First-principles data

DFT (r2SCAN) run on CoNiSi4 in R-3m finished: crystallographic density D_x = 5.04 g/cm3, energy relative to the most stable decomposition products = -10 meV atom⁻¹, cohesive energy = 5.09 eV/atom, density of states at the Fermi level = 0.17 per eV per atom
r2SCAN+rVV10 run on ZnAs2O4 in P21/c finished: crystallographic density D_x = 4.70 g/cm3, energy relative to the most stable decomposition products = -16 meV atom⁻¹, cohesive energy = 4.18 eV/atom [measured: density 4.62 g/cm³ (leiteite, single crystal)]
DFT (PBEsol) run on Sc5S6 in C2/m finished: crystallographic density D_x = 3.44 g/cm3, energy relative to the most stable decomposition products = -30 meV atom⁻¹, density of states at the Fermi level = 0.41 per eV per atom
DFT (r2SCAN) run on thortveitite (Sc2Si2O7) in C2/m finished: crystallographic density D_x = 3.39 g/cm3, energy relative to the most stable decomposition products = -31 meV atom⁻¹, cohesive energy = 6.83 eV/atom [measured: density 3.39 g/cm³]
DFT (r2SCAN) run on LiHf2N3 in Cmcm finished: crystallographic density D_x = 8.36 g/cm3, energy relative to the most stable decomposition products = 116 meV atom⁻¹, cohesive energy = 6.44 eV/atom
r2SCAN+rVV10 run on β-sodium metavanadate finished: crystallographic density D_x = 3.06 g/cm3, energy relative to the most stable decomposition products = 8 meV atom⁻¹, cohesive energy = 5.43 eV/atom [measured: density 2.877 g/cm³ (β, metamunirite, synthetic, specific gravity)]
DFT (r2SCAN) run on Ga32SrBa7O56 in C2 finished: crystallographic density D_x = 4.85 g/cm3, energy relative to the most stable decomposition products = 22 meV atom⁻¹, cohesive energy = 5.06 eV/atom
hybrid DFT (HSE06) run on V6O13 in C2/m finished: crystallographic density D_x = 3.95 g/cm3, energy relative to the most stable decomposition products = 27 meV atom⁻¹ [measured: density 3.9 g/cm³ (monoclinic)]
DFT (r2SCAN) run on Ru16FeSi15 in Fm-3m finished: crystallographic density D_x = 8.77 g/cm3, energy relative to the most stable decomposition products = 10 meV atom⁻¹, cohesive energy = 6.11 eV/atom, density of states at the Fermi level = 0.15 per eV per atom
r2SCAN+rVV10 run on AuAg7Pd4 in P1 finished: crystallographic density D_x = 11.85 g/cm3, energy relative to the most stable decomposition products = -2 meV atom⁻¹, cohesive energy = 3.74 eV/atom, density of states at the Fermi level = 0.26 per eV per atom
DFT (r2SCAN) run on AlAg3Cu2 in P-62m finished: crystallographic density D_x = 8.85 g/cm3, energy relative to the most stable decomposition products = 143 meV atom⁻¹, cohesive energy = 3.30 eV/atom, density of states at the Fermi level = 0.26 per eV per atom
DFT (r2SCAN) run on Rh2WO6 in P42/mnm finished: crystallographic density D_x = 8.31 g/cm3, energy relative to the most stable decomposition products = -5 meV atom⁻¹, cohesive energy = 5.50 eV/atom, density of states at the Fermi level = 0.03 per eV per atom
DFT (r2SCAN) run on ZnNa2SiS4 in I-4 finished: crystallographic density D_x = 2.53 g/cm3, energy relative to the most stable decomposition products = 17 meV atom⁻¹, cohesive energy = 3.63 eV/atom
r2SCAN+rVV10 run on U2C2Se in C2/c finished: crystallographic density D_x = 10.80 g/cm3, energy relative to the most stable decomposition products = -84 meV atom⁻¹, cohesive energy = 6.83 eV/atom, density of states at the Fermi level = 0.52 per eV per atom
DFT (r2SCAN) run on baddeleyite-type hafnia finished: crystallographic density D_x = 10.14 g/cm3, energy relative to the most stable decomposition products = -394 meV atom⁻¹, cohesive energy = 7.85 eV/atom [measured: density 10.108 g/cm³ (monoclinic, baddeleyite type, 298 K, X-ray density), cohesive energy 7.81 eV per atom (monoclinic, atomization enthalpy at 298 K, thermochemical cycle)]
DFT (r2SCAN) run on zinc tin nitride in P3m1 finished: crystallographic density D_x = 7.23 g/cm3, energy relative to the most stable decomposition products = 132 meV atom⁻¹, cohesive energy = 3.53 eV/atom
DFT (r2SCAN) run on Hf3CeO8 in P-1 finished: crystallographic density D_x = 9.10 g/cm3, energy relative to the most stable decomposition products = 62 meV atom⁻¹, cohesive energy = 7.53 eV/atom
DFT (r2SCAN) run on Ti3Pd7 in Pmmm finished: crystallographic density D_x = 9.75 g/cm3, cohesive energy = 4.88 eV/atom, density of states at the Fermi level = 0.377 per eV per atom
DFT (r2SCAN) run on Sr3Ga2O6 in P1 finished: crystallographic density D_x = 4.65 g/cm3, energy relative to the most stable decomposition products = 35 meV atom⁻¹, cohesive energy = 5.19 eV/atom
r2SCAN+rVV10 run on Zr2CsI9 in P2/c finished: crystallographic density D_x = 4.84 g/cm3, energy relative to the most stable decomposition products = 3 meV atom⁻¹, cohesive energy = 3.36 eV/atom
DFT (r2SCAN) run on Li3BN2 in I41/amd finished: crystallographic density D_x = 1.79 g/cm3, energy relative to the most stable decomposition products = -200 meV atom⁻¹, cohesive energy = 4.37 eV/atom [measured: Li3BN2 (α, tetragonal, P42212): density 1.747 g/cm³ (calculated from X-ray cell)]
DFT (r2SCAN) run on Sn11RuO24 in Pmmm finished: crystallographic density D_x = 6.90 g/cm3, energy relative to the most stable decomposition products = 12 meV atom⁻¹, cohesive energy = 4.87 eV/atom
r2SCAN+rVV10 run on Ga2CuAgTe2Se2 in C2 finished: crystallographic density D_x = 5.86 g/cm3, energy relative to the most stable decomposition products = 34 meV atom⁻¹, cohesive energy = 3.37 eV/atom
DFT (r2SCAN) run on SrP in P-62m finished: crystallographic density D_x = 3.46 g/cm3, energy relative to the most stable decomposition products = -26 meV atom⁻¹, cohesive energy = 3.84 eV/atom